Simulation summary

With LAK on r²SCAN geometries, we obtain for an In atom (bonded to 5 O at 2.08 to 2.14 Å) in reduced-density amorphous InGaZnO<sub>4</sub> (ρ = 5.53 g cm⁻³) (defect-free quenched configuration #2) (remark: such values missed their lab check, which had only other elements; a learned potential made the glass) a quadrupole coupling C_Q of ¹¹⁵In of -207 MHz.

Calculations on yttrium at the gallium position in zinc-blende gallium arsenide in F-43m (with 1 × 10²⁰ cm⁻³ of charge-neutral defects) with HSE06 (partly with r²SCAN force constants) + T-matrix and Boltzmann transport (remark: the same calculation in r2SCAN missed its lab check; from a small supercell, whose images affect the defect strongly) yield a lattice thermal conductivity at 200 K of 31.3 W/(m K), a lattice thermal conductivity at 400 K of 18.2 W/(m K) and a lattice thermal conductivity at 600 K of 12.9 W/(m K).